Calculated properties

| formula | space group | case | theory | remark | result |
|---|---|---|---|---|---|
| CdGaPS | R3m | self-trapped hole polaron | r²SCAN | no self-trapped carrier was found | self-trapping energy 0.00 eV |
| ScSe2 | C2/m | self-trapped electron | r²SCAN | no self-trapped carrier was found | self-trapping energy 0.00 eV |
| TmOI | P4/nmm | electron trapped by its own lattice distortion | r2SCAN+rVV10 | no self-trapped carrier was found | self-trapping energy 0.00 eV |
| wurtsalt ZnZrN2 | P3m1 | self-trapped electron | r²SCAN | no self-trapped carrier was found | self-trapping energy 0.00 eV |
| Hg3Se2Cl2 | I213 | electron trapped by its own lattice distortion | r2SCAN+rVV10 | no self-trapped carrier was found | self-trapping energy 0.00 eV |
| ZrGeTe4 | Cmc21 | self-trapped hole polaron | r2SCAN+rVV10 | no self-trapped carrier was found | self-trapping energy 0.00 eV |
| LaSb3O9 | Cmcm | self-trapped hole | r²SCAN | - | self-trapping energy 0.43 eV; level energy relative to the VBM (E − E_VBM) 1.56 eV; distortion energy E_dist 1.13 eV; hopping energy barrier E_hop 0.18 eV |
| Cu2Al2Te3Se | C2 | electron trapped by its own lattice distortion | r2SCAN+rVV10 | no self-trapped carrier was found | self-trapping energy 0.00 eV |
| Ruddlesden-Popper Rb2CdCl4 | - | self-trapped hole polaron | r2SCAN+rVV10 | - | self-trapping energy 0.88 eV; level energy relative to the VBM (E − E_VBM) 2.67 eV; distortion energy E_dist 1.79 eV; hopping energy barrier E_hop 0.15 eV |
| HgGa4P4Se | R3m | electron trapped by its own lattice distortion | r²SCAN | no self-trapped carrier was found | self-trapping energy 0.00 eV |
| MgHgSi2P4 | I-4 | self-trapped hole | r²SCAN | no self-trapped carrier was found | self-trapping energy 0.00 eV |
| SnO | Pmn21 | self-trapped electron | r2SCAN+rVV10 | no self-trapped carrier was found | self-trapping energy 0.00 eV |
| Tl3Cu3Ta2S8 | C2 | self-trapped hole polaron | r2SCAN+rVV10 | no self-trapped carrier was found | self-trapping energy 0.00 eV |
| HgIn4P4S | R3m | self-trapped electron | r2SCAN+rVV10 | no self-trapped carrier was found | self-trapping energy 0.00 eV |
| Hg2P2Se6 | C2/c | self-trapped hole | r2SCAN+rVV10 | no self-trapped carrier was found | self-trapping energy 0.00 eV |
| Cu2Ga2Te3S | C2 | self-trapped hole | r2SCAN+rVV10 | no self-trapped carrier was found | self-trapping energy 0.00 eV |
| ZrSi2O6 | C2/c | self-trapped hole polaron | r²SCAN | - | self-trapping energy 0.84 eV; level energy relative to the VBM (E − E_VBM) 2.39 eV; distortion energy E_dist 1.55 eV; hopping energy barrier E_hop 0.19 eV |
| Mg5ZnO6 | C2/m | self-trapped electron | r²SCAN | no self-trapped carrier was found | self-trapping energy 0.00 eV |
| GeS2 | I-42d | self-trapped hole polaron | r²SCAN | no self-trapped carrier was found | self-trapping energy 0.00 eV |
| 1T-SnSeS | - | self-trapped hole polaron | r2SCAN+rVV10 | - | self-trapping energy 0.06 eV; level energy relative to the VBM (E − E_VBM) 0.50 eV; distortion energy E_dist 0.44 eV |
| MgZn2O3 | Imm2 | self-trapped hole polaron | r²SCAN | no self-trapped carrier was found | self-trapping energy 0.00 eV |
| β-La2WO6 | P212121 | self-trapped hole | r²SCAN | - | self-trapping energy 1.03 eV; level energy relative to the VBM (E − E_VBM) 2.29 eV; distortion energy E_dist 1.26 eV; hopping energy barrier E_hop 0.50 eV |
| Li3NbO4 | I-43m | electron trapped by its own lattice distortion | r²SCAN | - | self-trapping energy 0.64 eV; depth of the level below the bottom of the conduction band 1.82 eV; distortion energy E_dist 1.18 eV |
| NdBi2O4I | P4/mmm | self-trapped hole polaron | r²SCAN | no self-trapped carrier was found | self-trapping energy 0.00 eV |